A neutral Mn vacancy in MnAu7 (I4/mmm) (32-atom cell, Au-rich) was studied in HSE06 hybrid DFT (remark: doubtful: it includes the strain energy of another functional's geometry), where its formation energy equals 0.3 eV.
Neutral antisite Al on the In sublattice (AlIn) (site 3 of 5) in In<sub>5</sub>Al<sub>3</sub>As<sub>4</sub>Sb<sub>4</sub> (R3m) (64-atom host supercell, chemical potentials taken from the elemental phases) was studied in SevenNet-l3i5 (machine-learned potential), where its formation energy equals -0.3 eV.
Neutral antisite Ge on the Pt sublattice (GePt) (site 3 of 3) in Pt<sub>5</sub>NiGe<sub>3</sub> (Cm) (27-atom host supercell, chemical potentials taken from the elemental phases) was studied in r2SCAN meta-GGA, where its formation energy equals 2.1 eV.
Within r2SCAN+SOC, neutral antisite In on the Hg sublattice (InHg) (11-fold site) in Ba<sub>3</sub>Hg<sub>10</sub>In (C2/m) (28-atom host supercell, chemical potentials taken from the elemental phases) (remark: doubtful: it includes the strain energy of another functional's geometry) is found to have a formation energy of 0.0 eV.
Within PET-OMat-S (machine-learned potential), neutral antisite Zr on the Hf sublattice (ZrHf) (next to 5 Hf, 4 Pd and 4 Zr) in Hf<sub>3</sub>ZrPd<sub>2</sub> (P4mm) (24-atom host supercell, chemical potentials taken from the elemental phases) is found to have a formation energy of 0.1 eV.
A neutral N vacancy in Hf6CN2 (P-31m) (27-atom cell, from the pure elements) was studied in HSE06 hybrid DFT (remark: doubtful: it includes the strain energy of another functional's geometry), where its formation energy equals 4.2 eV.
Within r2SCAN meta-GGA, a neutral Cu vacancy (VCu) in CuAu<sub>2</sub>Te<sub>4</sub> (C2/m) (28-atom host supercell, chemical potentials taken from the elemental phases) (remark: doubtful: it includes the strain energy of another functional's geometry) is found to have a formation energy of -0.5 eV.
A neutral Sb vacancy (VSb) (site 4 of 4) in Sb<sub>4</sub>Te<sub>2</sub>Se (C2/m) (42-atom host supercell, chemical potentials taken from the elemental phases) was studied in DFT-LDA (remark: doubtful: it includes the strain energy of another functional's geometry), where its formation energy equals 1.8 eV.
A neutral Li vacancy in Li2MnF5 (C2/c) (32-atom cell, from the pure elements) was studied in r2SCAN+rVV10, where its formation energy equals 4.5 eV.
A neutral N interstitial defect (N<sub>i</sub>) in La<sub>2</sub>ScTe<sub>2</sub>S<sub>2</sub> (I4/mmm) (35-atom host supercell, chemical potentials taken from the elemental phases) was studied in DFT (PBEsol), where its formation energy equals -1.7 eV.
A neutral Ir vacancy in Ti2Ir2Sn (P4/mbm) (30-atom cell, from the pure elements) was studied in r2SCAN meta-GGA, where its formation energy equals 2.5 eV.
Neutral antisite Sc on the Zn sublattice (ScZn) in Sc<sub>3</sub>ZnO (Pm-3m) (40-atom host supercell, chemical potentials taken from the elemental phases) was studied in r2SCAN meta-GGA, where its formation energy equals 2.5 eV.